Simulation summary

r2SCAN+rVV10 gives a surface W atom (bonded to 2 O and 10 W, and to N of the adsorbate; 1.0 Å below the adsorbate-free surface's top heavy atom) beside the adsorbed product of the step Hf(NMe2)4 → Hf(NMe2)3* + NMe2* on W(110) surface with a 1/2 ML (2×1) oxygen overlayer in threefold sites (at a coverage of 0.88/nm²) (remark: the product may have lower forms) a min. W-O bond distance of 2.06 Å, a max. W-O bond distance of 2.11 Å, a shortest W–W bond of 2.59 Å, a maximum W–W bond length of 3.26 Å and a W(surface)-N(adsorbate) bond distance of 2.23 Å.